DFT results

ZrNbGe (P4/nmm); r²SCAN; total magnetic moment per atom 0.0 μB per atom
hexagonal LaAl3C3 (P63/mmc), (20-21) slab; r²SCAN; surface energy per unit area 1.4 J/m²
Cr2AuB2 (I-4m2); r²SCAN; maximum on-site magnetic moment 2.06 μ_B; magnetization 0.00 T; absolute DOS spin polarization at EF 0.00 %; energy of the lowest non-ferromagnetic order relative to the ferromagnetic state -127 meV per magnetic atom
trigonal BaAl2C2 (P-3m1); r²SCAN; formation energy per atom -0.1 eV atom⁻¹
triclinic Ni24Pt7AuGe30SiB (P1), (011) slab, slab: large; r²SCAN; r²SCAN adsorption energy of H2O -0.51 eV; r²SCAN adsorption energy of NH3 -1.27 eV; ΔEad(H2O) − ΔEad(NH3) from DFT with r²SCAN 0.76 eV
LiBC (P-6m2); r²SCAN; incompressibility 158 GPa
NaNi2CoO4 (Cmmm); r2SCAN+U+rVV10; maximum on-site magnetic moment 1.66 μ_B; magnetization 0.00 T; energy of the lowest non-ferromagnetic order relative to the ferromagnetic state -109 meV per magnetic atom
hexagonal Zr3Ta2Ga3C (P63/mcm), (11-20) slab; r²SCAN; E_vac − EF 4.4 eV
monoclinic KAg3Zn2Cl8 (P21/m); HSE06; calculated energy gap 3.9 eV
rhombohedral Nd3Cu3Sb4 (R-3m); r2SCAN+rVV10; mass density 7.56 g/cc; ΔE vs. competing phases 85 meV atom⁻¹; electronic density of states at the Fermi level N(EF) 0.11 per eV per atom
tetragonal Hf2Pt2AlSb (P-4m2), (201) slab; r²SCAN (remark: may be polar); surface energy per unit area 1.9 J/m²
rhombohedral InSiS3 (R-3); r2SCAN+rVV10; shear modulus G 21 GPa; Young's modulus E 53 GPa
β-MoB2 (R-3m); r²SCAN; calculated energy gap 0.0 eV; vs lab value: MoB2 (phase not stated): band gap 0 eV (a metal, no gap)
tetragonal Cu2WTe4 (I-42m); r2SCAN+rVV10; mass density 7.01 g/cc; ΔE vs. competing phases 34 meV atom⁻¹; E_coh per atom 3.87 eV atom⁻¹
tetragonal La2O3 (P42/nmc), (100) slab; r²SCAN; surface energy per unit area 0.8 J/m²
hexagonal BaO (P63/mmc), (0001) slab; HSE06, as a correction to r2SCAN; ionization energy of the lowest-energy surface (HSE06) 3.65 eV; HSE06 electron affinity 0.17 eV; vs lab value: BaO (Fm-3m): ionisation energy 5 eV (photoemission threshold), electron affinity 0.6 eV (approximate, oxide cathode, photoemission and absorption thresholds)